amorphous In-Ga-Zn-O (In:Ga:Zn = 4:2:3), In atom (bonded to 5 O at 2.08 to 2.24 Å), defect-free, quenched sample 3 by r2SCAN with semicore states (remark: such values missed their lab check, which had only other elements; a learned potential made the glass) -> ¹¹⁵In C_Q 352 MHz
low-density amorphous InGaZnO4 (5.53 g/cm³), In atom (bonded to 6 O at 2.08 to 2.28 Å), defect-free, quenched sample 2 by HSE06 on r2SCAN geometries (remark: such values missed their lab check, which had only other elements; a learned potential made the glass; the sign means little, as η is near 1) -> ¹¹⁵In C_Q -165 MHz
amorphous In-Ga-Zn oxide (In:Ga:Zn = 3:1:2), In atom (bonded to 5 O; 2.99 Å from the defect) at interstitial H (charge -1; as H on metal; nearest metals Ga at 1.8 Å, In at 1.8 Å, Zn at 2.9 Å, In at 3.0 Å and In at 3.3 Å) by DFT-r2SCAN (remark: such values missed their lab check, which had only other elements; a learned potential made the glass; usually not the lowest form at this charge) -> ¹¹⁵In C_Q -281 MHz, quadrupolar asymmetry 0.43
amorphous In-Ga-Zn-O (In:Ga:Zn = 3:1:1), In atom (bonded to 5 O and 1 H; to 6 O without the defect; 2.15 Å from the defect) at an O vacancy holding one H (charge -1; as H on metal; the missing O was bonded to 2 In and 1 Ga; nearest metals Ga at 1.9 Å, In at 2.2 Å, In at 2.5 Å, In at 3.5 Å and In at 3.7 Å) by LAK on r2SCAN geometries (remark: such values missed their lab check, which had only other elements; a learned potential made the glass; it may ionize in a larger cell; metals trap two of the electrons, and in HSE06 such forms are almost never as stable as charge +1) -> ¹¹⁵In C_Q 251 MHz
amorphous In-Ga-Zn-O (In:Ga:Zn = 5:1:6), In atom (bonded to 5 O at 2.08 to 2.15 Å), defect-free, quenched sample 1 by HSE06 on r2SCAN geometries (remark: such values missed their lab check, which had only other elements; a learned potential made the glass) -> ¹¹⁵In C_Q 268 MHz
indium gallium oxide (amorphous, 2 In per 1 Ga), In atom (bonded to 5 O; to 6 O without the defect; 3.17 Å from the defect) at interstitial H (charge -1; as a hydroxyl; nearest metals In at 2.5 Å, Ga at 2.5 Å, In at 2.6 Å, In at 2.6 Å and In at 2.9 Å) by DFT-r2SCAN (remark: such values missed their lab check, which had only other elements; a learned potential made the glass; it may ionize in a larger cell; metals trap two of the electrons, and in HSE06 such forms are almost never as stable as charge +1; includes a lasting rearrangement of the glass) -> ¹¹⁵In C_Q 196 MHz, quadrupolar asymmetry 0.38
indium gallium oxide (amorphous, 3 In per 1 Ga), In atom (bonded to 5 O; to 6 O without the defect; 2.45 Å from the defect) at an O vacancy (charge +2; the missing O was bonded to 2 In and 1 Ga; nearest metals In at 2.4 Å, In at 2.5 Å, Ga at 3.0 Å, In at 3.2 Å and Ga at 3.4 Å) by LAK on r2SCAN geometries (remark: such values missed their lab check, which had only other elements; a learned potential made the glass) -> ¹¹⁵In C_Q 233 MHz
amorphous In2O3, In atom (bonded to 5 O; 3.91 Å from the defect) at interstitial H (charge -1; as a hydroxyl; nearest metals In at 2.6 Å, In at 2.6 Å, In at 2.8 Å, In at 2.9 Å and In at 3.0 Å) by LAK on r2SCAN geometries (remark: such values missed their lab check, which had only other elements; a learned potential made the glass; it may ionize in a larger cell; metals trap two of the electrons, and in HSE06 such forms are almost never as stable as charge +1; includes a lasting rearrangement of the glass) -> ¹¹⁵In C_Q -214 MHz